Calculated properties

BeZnF4 [Cmcm] | DFT-r2SCAN | magnetic moment 0.0 μ_B/atom